Computed values

1. the aqueous cleavage of the Si-O bond of Si(CH3)3-OSiH3 (a cluster model of a low-k organosilicate) by HF, 3 further explicit waters, etchant at 1 mol/L, associative path: ωB97M-V/C-PCM//B3LYP-D4 (remark: this method missed its lab check) Gibbs energy of activation at 25 °C taken as the largest increase from the reactants or any preceding minimum 121.8 kJ/mol, decadic logarithm of the Eyring–Polanyi rate per bond in s⁻¹ at 25 °C with etchant at 1 mol dm⁻³ -8.5
2. orthorhombic CdMg (Pmma), geometry optimized at the r²SCAN level, axis convention b < a < c: LAK product of bulk resistivity and electron mean free path for current along a, with constant mean free path 13.5 ×10⁻¹⁶ Ω m², ρ₀λ product along b (constant mean free path approximation) 11.7 ×10⁻¹⁶ Ω m², c-axis ρ₀λ figure of merit in the constant-mean-free-path approximation 15.3 ×10⁻¹⁶ Ω m², resistivity times electron mean free path (same λ for all states, from the directional mean of the conductivity) 13.4 ×10⁻¹⁶ Ω m²
3. amorphous Al2O3 with 7.2 OH/nm², reaction MoCl5 → MoCl4* + Cl* at a full inhibitor layer of butylsilane (bound by SiH3(nBu) + H* → SiC4H11* + H2; 2.7 per nm²), less one molecule per cell,, supercell area 1.11 nm², p_gas = 10 Pa: transition-state theory on rev-vdW-DF2//r²SCAN+rVV10 (remark: not checked against measurements; from a constrained structure, not a true saddle; one patch of a glass that a learned potential made; the constraint may raise the top; the slab has a lower form; with estimated vibrations) log10 k_fwd (k_fwd in s⁻¹, adsorbed reactant) at 400 °C 8.7
4. the aqueous equilibrium [Co(H2O)6]³⁺ + C3H3N2⁻ ⇌ [Co(C3H4N2)(OH)(H2O)4]²⁺ + H2O, ligand, in any protonation state: pyrazole: LC-ωPBE-D3(BJ)/SMD//B3LYP-D4 with no outer waters (remark: the same calculation in ωB97M-V/SMD missed its lab check; the method's mean absolute error on like measurements is 8.8 log units) log K for binding at 25 °C 36.1
5. third intermediate in the aqueous cleavage of the B-O bond of B(OH)F-OSi(OH)3 (a cluster model of borosilicate glass) by water, 3 further explicit waters, in pure water, associative path; at this point: adduct: ωB97M-V/SMD//B3LYP-D4 B-O WBO (bond to leaving group) 0.58, IAO charge on the central B atom 0.97 e, q_IAO(leaving O) -0.79 e
6. bcc-W(110)/C40-VSi2(0001) heterointerface, bottom layer named first, 10:4 surface-cell coincidence, residual strain ≤ 0.5%, close-packed rows at 4° to those of the preceding crystal: PBEsol + Landauer transport (remark: the same calculation in r2SCAN missed its lab check on sharp joins of pure metals; an idealized interface) specific resistance 3.13 fΩ m², R̄ (incident from bottom W) 76.7 %, mean electron reflection probability for incidence from the upper VSi2 52.7 %, specific Landauer conductance (per unit area) 0.2066 ×10¹⁵ S/m²
7. gas-phase reaction SeBr2 + NH3 → SeBr(NH2) + HBr: PBE0-D3(BJ) magnitude of the imaginary vibrational frequency at the first-order saddle point 458 1/cm, length of the N-H bond being cleaved at the first-order saddle point 1.398 Å, length of the Se-Br bond being cleaved at the first-order saddle point 3.246 Å, d(Br-H) of the forming bond in the transition state 1.605 Å, d(Se-N) of the forming bond in the transition state 1.867 Å
8. native-oxide model for ruthenium consisting of a disordered RuO2 layer on Ru(0001) with 3.8 OH per square nanometre, full inhibitor layer of butanethiol (bound by BuSH + OH* → C4H9S* + H2O), 1.57 nm² supercell, coverage of 3.8 molecules/nm²: r²SCAN+rVV10 (remark: this method missed its lab check on layers' densities and losses; its electronic state is in doubt; one patch of a glass that a learned potential made; sensitive to the site) mean energy of reaction per molecule -1.26 eV, reaction energy for re-adsorption of the most weakly bound molecule -0.87 eV
9. aqueous cleavage of the Ge-F bond of Ge(OH)3-F by H2O2 (keeping its O-O bond), 3 additional explicit water molecules, 1 M etchant, associative mechanism: ωB97M-V/SMD//B3LYP-D4 (remark: this method missed its lab check) ΔG(separated reactants → reactant complex) at 25 °C 18.1 kJ/mol, G(TS1) − G(separated reactants) for Ge–O formation at 25 °C 33.2 kJ/mol, ΔG for forming the first intermediate, an adduct, from the separate reactants at 25 °C 23.8 kJ/mol, Gibbs free energy of the second intermediate (adduct) relative to the separated reactants at 25 °C 28.0 kJ/mol, G_rel of TS3 (breaking Ge···F bond, 2 H transfers, zero at separated reactants, 25 °C) 51.6 kJ/mol, ΔG of the product complex vs. separated reactants (25 °C) 41.3 kJ/mol
10. clean Si(001)-2x1, reaction SbH3(g) → SbH2* + H* (dissociative adsorption) at the two atoms of one dimer (bare Ge and bare Ge), surface supercell of 2.36 nm²: RPBE//r²SCAN+rVV10 (remark: not checked against measurements) pre-reaction adsorption energy, negative when bound -0.31 eV, overall reaction energy, from the separated reactants to the product -1.27 eV
11. C11b MoSi2(100) with a flat, clean surface, primitive surface unit cell: r²SCAN + Boltzmann transport (remark: this method missed its lab check on pure metals) complement of the specularity parameter, 1 - p (0 for specular scattering) 0.035, one surface's contribution to (ρ − ρ_0)d in a thick film, averaged over all current directions 2.84 μΩ cm nm, resistivity size-effect coefficient per surface, Δρ × t, thick-film limit, transport along [010] 1.23 μΩ cm nm, resistivity size-effect coefficient per surface, Δρ × t, thick-film limit, transport along [001] 4.47 μΩ cm nm, degree of diffuse electron scattering 1 - p without relaxation (0 when purely specular) 0.049, (ρ_film − ρ_0)·t/2 for a thick film with two identical, totally diffuse surfaces 82.00 μΩ cm nm
12. amorphous-phase InGaZnO4, Zn atom (bonded to 3 O; to 4 O without the defect; 2.68 Å from the defect) at interstitial H (charge -1; as a hydroxyl; nearest metals Ga at 2.4 Å, Zn at 2.7 Å, In at 2.7 Å, Ga at 2.9 Å and Ga at 3.0 Å): r²SCAN (remark: not checked against measurements; a learned potential made the glass; metals trap two of the electrons, and in HSE06 such forms are almost never as stable as charge +1; includes a lasting rearrangement of the glass; without the cell's charged background, about 0.2 eV higher per unit of positive charge; with the core hole its sign may differ) Zn 1s binding energy shift in the initial-state approximation, relative to the Zn mean in the pristine film 1.13 eV, initial-state zinc 1s core-electron binding energy minus that of the same atom without the defect 0.39 eV
13. Mo(100) surface carrying 15.2 adsorbed chlorine atoms per nm², with no termination before adsorption, removal of one surface atom as MoCl5(g), cell area 0.79 nm²: rev-vdW-DF2//r²SCAN+rVV10 (remark: not checked against measurements; a rebuilt layer, which a real surface needn't reach; an upper bound; r2SCAN+rVV10's magnetism here may be an artefact) ΔE_rem (minimum over sites found, any ligands supplied by the surface) 1.35 eV
14. the reaction CH3CH2CH3* → CH3CH2CH2* + H* on Si-terminated HfSi(210) (axes b < c < a): harmonic transition-state theory on rev-vdW-DF2 (remark: this method missed its lab check on barriers) base-10 logarithm of the forward reaction rate constant in s⁻¹ at 200 °C 2.3, base-10 logarithm of the forward reaction rate constant in s⁻¹ at 300 °C 4.0, base-10 logarithm of the forward reaction rate constant in s⁻¹ at 400 °C 5.2, log₁₀(k_−1/s⁻¹), reverse step, per site with θ = 1 for each reacting adsorbate, T = 300 °C 9.0, log10 of the probability of reaction per surface impingement from the gas at 300 °C -7.6
15. ZrO2:La (6.25 cat%) in the monoclinic P21/c phase with compensating V_O on 1.56% of sites, no applied stress, one SQS realization with cell contents Zr30La2O63: GGA-PBEsol (remark: not checked against measurements) short lattice constant of the pseudocubic cell 5.151 Å, median of the three pseudocubic lattice parameters 5.250 Å, longest pseudocubic lattice constant 5.308 Å
16. the gas-phase dissociative ionization e⁻ + MnCl(CO)2 → Mn(CO)2⁺ + Cl + 2 e⁻: ωB97M-V//ωB97X-D3(BJ) (remark: not checked against measurements) E_th (thermochemical, 0 K) 10.67 eV
17. an O vacancy with added S near the interface of amorphous Al2O3 on amorphous InGaZn4O7, 0.1 Å into the amorphous Al2O3 from interface 1: r²SCAN (remark: one site in one model; a nearby site is lower; a lower state of another sort isn't counted; a lower structure may be missing; includes a wider rearrangement of the stack; not checked against measurements) passivation reaction energy (negative if exothermic) exchanging atoms with orthorhombic S8 (Fermi level at mid-gap of amorphous InGaZn4O7) 0.25 eV, passivation energy by reaction with H2S and release of H2, negative if exothermic, Fermi level at midgap of amorphous InGaZn4O7 0.53 eV
18. reaction cyclo[C(CH3)CH2CH2CHCH]* → MeCpH* + H* on Al/Sc-terminated Al3Sc(111), MeCpH: 1-methylcyclopentadiene: r²SCAN+rVV10//rev-vdW-DF2 (remark: not checked against measurements) energy change of the surface reaction, each species adsorbed on its own -0.15 eV
19. C2/m-CuAl(010)/Cl (7.4 nm⁻²)/C2/m-CuAl(010) stack, bottom-up layer sequence, 0° between close-packed rows: GGA-PBEsol (remark: the same calculation in r2SCAN missed its lab check; an idealized interface; the parted faces rebuild; a small or negative work is unsure; a lower structure may exist) work of separation at the weakest cut 0.13 J/m2
20. reaction WHO2Cl* + H* → WO2Cl* + H2* on the W(110) surface: RPBE//rev-vdW-DF2 (remark: this method puts whole depositions too far uphill) energy change of the surface reaction, each species adsorbed on its own 0.44 eV
21. the gas-phase dissociation GaClI → GaCl + I: PBE0-D3(BJ)//ωB97X-D3(BJ) (remark: not checked against measurements) bond dissociation energy D_0 1.04 eV
22. SiI4* → SiI3* + I* on the Si-terminated NiSi2(111) surface: optB88-vdW//rev-vdW-DF2 (remark: the same calculation in rev-vdW-DF2 missed its lab check; an adsorbate has partly split) E_TS − E_IS, with the adsorbed reactant as initial state 0.04 eV
23. oxygen vacancy in amorphous indium–gallium oxide (In:Ga atomic ratio 1:1), 180-atom model no. 2: r²SCAN + transition-state theory (remark: a learned potential made the glass; not checked against measurements; corrected for the glass's own relaxation) diffusion activation energy of the defect (charge state +2, 100–400 °C) 1.21 eV, lg(D_0 / cm² s⁻¹), charge state +2, Arrhenius fit over 100–400 °C -2.0
24. cubic InP (indium phosphide) (F-43m), full screw dislocation, Burgers vector 1/2⟨110⟩, line along ⟨110⟩, core structure: shuffle set, in the middle of a six-membered ring, dipole array with cores 20 Å apart: r²SCAN (remark: not checked against measurements) E_core (r_c = b) 0.371 eV/Å, total dislocation energy per unit length, core plus elastic 0.677 eV/Å, coefficient of ln(R/r_c) in the elastic energy per unit length 0.277 eV/Å, dislocation formation volume per unit length 0.3 Å³/Å
25. monoclinic Hf0.5Zr0.5O2, space group P21/c, polar-phase (011) in-plane lattice, ε_∥ = +1%, this phase in its lowest-energy epitaxial orientation, single quasirandom Hf16Zr16O64 supercell: GGA-PBEsol (remark: not checked against measurements) mean static dielectric constant at fixed strain 21.0, static permittivity normal to the film (at fixed strain, with its long axis in the film's plane and its twofold axis at about 45° to the film's normal) 23.3, mean high-frequency relative permittivity 5.20, smallest eigenvalue of the static ε_r tensor at zero strain change 15.9, middle principal static relative permittivity at fixed strain 23.2, largest principal static dielectric constant at fixed strain 24.0
26. free-standing ZrO2 slab (parent phase: cubic Fm-3m, orientation: (111), cation layers: 5), with 4 adsorbed H2O per face in a 45 Å² surface unit cell: r²SCAN on r²SCAN+rVV10 geometries (remark: not checked against measurements; the film left that phase as it relaxed, and what it became depends on the search) surface excess energy per unit area relative to the parent crystal and gaseous H2O at 0 K, averaged over both sides -0.643 J/m2, formation energy relative to monoclinic P21/c bulk and gas-phase H2O at 0 K -11.6 meV per cation
27. SiClI3(a) → SiI3(a) + Cl(a) on CoSi(100)-Co/Si: rev-vdW-DF2 transition-state Cl–Si bond length for the bond being broken 4.91 Å, imaginary frequency of the transition state (magnitude, rigid slab) 106 1/cm, net atomic Bader charges summed over the adsorbate in the transition state -0.75 e, ΔZPE‡ (forward) -0.01 eV
28. α-quartz germania (P3121), W_Ge defect: r²SCAN with HSE06 band edges (remark: a further charge may be stable) highest stable charge state 2 e, lowest stable defect charge state 0.00 e
29. the gas-phase dissociative electron attachment e⁻ + Ru(allyl)Br(CO)3 → Ru(allyl)(CO)3⁻ + Br: r²SCAN-D4//ωB97X-D3(BJ) (remark: not checked against measurements) E_th (thermochemical, 0 K) 0.82 eV
30. amorphous In-Ga-Zn-O (In:Ga:Zn = 2:1:1), Ga atom (with a share of the trapped electrons; neighbours O at 1.87, 1.90 and 1.98 Å; nearest metal In at 2.75 Å; 1.54 Å from the defect) at an O vacancy (charge 0; the missing O was bonded to 1 In, 1 Ga and 1 Zn; nearest metals Ga at 1.5 Å, In at 1.7 Å, Zn at 2.0 Å, Ga at 3.1 Å and Zn at 3.5 Å): LAK ΔSCF on r²SCAN geometries (remark: not checked against measurements; a learned potential made the glass) Ga 2p BE shift vs. mean Ga BE of the defect-free film 0.04 eV
31. coherent epitaxial Ta film on Al(100): rev-vdW-DF2 (remark: the same calculation in r2SCAN+rVV10 missed its lab check on wetting) ΔE per atom for adding monolayer 1 from unstrained bulk metal (< 0 for wetting) 0.83 eV, energy per atom to add ML 2, referenced to strain-free bulk metal 0.04 eV, energy per atom to add ML 3, referenced to strain-free bulk metal 0.14 eV, Δγ for the first monolayer, bulk-metal reference 1.63 J/m2, adsorption energy per atom of the first monolayer, free-atom reference (positive = exothermic) 7.42 eV, energy change per atom on swapping the first monolayer with the substrate's outermost layer -1.00 eV
32. gas-phase dissociative ionization e⁻ + RhMeF → RhF + CH3⁺ + 2 e⁻: B2GP-PLYP-D3(BJ)//ωB97X-D3(BJ) (remark: not checked against measurements) E_th (thermochemical, 0 K) 11.97 eV